First-principles data

With r2SCAN+rVV10, we obtain for the reaction O-H* + Si(OEt)4 + H2O → O-Si(OEt)3* + EtOH + H2O (first ligand exchange) on α-cristobalite SiO2(101) surface with 4.9 single silanol groups/nm² (periodic cell with a 1.63 nm² cross section) (remark: not checked against measurements) an E_ads of both molecules co-adsorbed before reaction, negative when bound of -2.15 eV, a reaction energy from separated reactants to separated products of -0.85 eV, an E(separated products) − E(separated reactants) at the best site found of -1.07 eV, a reaction energy from isolated reactants to adsorbed products (before desorption) of -2.01 eV and an E_des (both gaseous products) of 1.16 eV.
With HSE06-D3(BJ)//r2SCAN+rVV10, we obtain for the etch step (*N)SiF3 + HCl(g) + H2O(g) → *NH + H2O(g) + SiClF3(g) (HCl breaking the last Si-N back bond, with H2O as the proton's relay; once the site has reacted with 2 HF; the site also has a dative bond) on β-Si3N4(0001) with 6.0 NH2 and 6.0 NH per nm² (1.50 nm² cell) (remark: not checked against measurements; a proton is already shared or passed in the adsorbed state; the reference surface relaxed to a lower form) a combined adsorption energy of the two reactant molecules before reaction (negative = exothermic) of -1.72 eV.
With ωB97M-V//r2SCAN+rVV10, we obtain for the etch step *Ga + *AsH + HF(g) + H2O(g) → *Ga-F + *AsH-H + H2O(g) (HF splitting its H-F bond over Ga and AsH, with H2O as the proton's relay) on GaAs(110) whose top Ga and As atoms carry one OH and one H respectively (lateral cell area of 1.35 nm²) (remark: not checked against measurements; the surface is metastable, as it has a lower form) a combined adsorption energy of the two reactant molecules before reaction (negative = exothermic) of -1.23 eV and a reaction energy from the separated reactants to the separated products of -0.14 eV.
With RPBE//r2SCAN+rVV10, we obtain for the etch step (*Si)2(*SiH)Si(NH2) + HF(g) + HF(g) → (*Si)(*SiH)SiF(NH2) + *SiH + HF(g) (HF breaking the Si-Si back bond, with a second HF as the proton's relay) on Si(100)-(2×1), with one NH2 and one H on each dimer, and every NH2 on the same side of the row (1.18 nm² cell) (remark: not checked against measurements) a combined adsorption energy E_ads of both molecules in the pre-reaction complex (negative if favourable) of -0.94 eV, a reaction energy from separated reactants to separated products of -0.16 eV, a ΔEr for the most favorable site identified (isolated reactants → isolated products) of -0.33 eV and a reaction energy from separated reactants to adsorbed products of -0.33 eV.
With HSE06-D3(BJ)//r2SCAN+rVV10, we obtain for the etch step *Al + *NH2 + HF(g) + NH3(g) → *Al-F + NH3(g) + NH3(g) (HF turning NH2 into NH3, with NH3 as the proton's relay) on (NH2 + H)/AlN(10-10) (1 NH2 per top Al site, 1 H per top N site) (periodic slab with a lateral area of 0.93 nm²) (remark: not checked against measurements) a combined adsorption energy E_ads of both molecules in the pre-reaction complex (negative if favourable) of -1.11 eV, a reaction energy from separated reactants to separated products of -1.31 eV and a reaction energy from separated reactants to adsorbed products of -1.32 eV.
With RPBE//r2SCAN+rVV10, we obtain for the etch step (*Ge)GeHF2 + HF(g) + H2O(g) → *GeH + GeHF3(g) + H2O(g) (HF breaking the last Ge-Ge back bond, with H2O as the proton's relay) on H/Ge(111) at a coverage of one H on every top-layer Ge atom (periodic slab with a lateral area of 1.25 nm²) (remark: not checked against measurements) a combined adsorption energy E_ads of both molecules in the pre-reaction complex (negative if favourable) of -0.23 eV, a reaction energy from separated reactants to separated products of -0.14 eV, a reaction energy from separated reactants to adsorbed products of 0.14 eV and an energy to remove the two co-adsorbed product molecules to the gas phase of -0.28 eV.
With ωB97M-V//r2SCAN+rVV10, we obtain for the etch step *Hf + *OH + HF(g) + NH3(g) → *Hf-F + H2O(g) + NH3(g) (HF turning OH into H2O, with NH3 as the proton's relay) on amorphous HfO2 with 6.7 OH per nm² (1.19 nm² cell) (remark: not checked against measurements; one patch of a glass that a learned potential made) a combined adsorption energy of the two reactant molecules before reaction (negative = exothermic) of -1.34 eV, a reaction energy from the separated reactants to the separated products of 0.52 eV and an E_rxn at the best site found, isolated reactants to isolated products of -0.73 eV.
Calculations on the etch step *Zr + *OH + HF(g) + H2O(g) → *Zr-F + H2O(g) + H2O(g) (HF turning OH into H2O, with H2O as the proton's relay) on hydroxyl-covered monoclinic ZrO2(001) bearing 7.5 μ-OH per nm² (periodic slab with a lateral area of 1.07 nm²) with RPBE//r2SCAN+rVV10 (remark: not checked against measurements) yield a combined adsorption energy E_ads of both molecules in the pre-reaction complex (negative if favourable) of -0.51 eV, a reaction energy from separated reactants to separated products of -0.27 eV, a ΔEr for the most favorable site identified (isolated reactants → isolated products) of -0.59 eV and a reaction energy from separated reactants to adsorbed products of -0.35 eV.